{"compound": "VRh", "space_group": "P4/mmm", "method": "LDA", "density of electronic states g(E) within roughly 0.2 eV on either side of the Fermi level [states/eV per atom]": 1.062, "mean Fermi speed [10⁵ m/s]": 4.555}
{"compound": "Nb4V2Mo3", "space_group": "P-3m1", "method": "GGA-PBEsol", "density of electronic states g(E) within roughly 0.2 eV on either side of the Fermi level [states/eV per atom]": 1.001}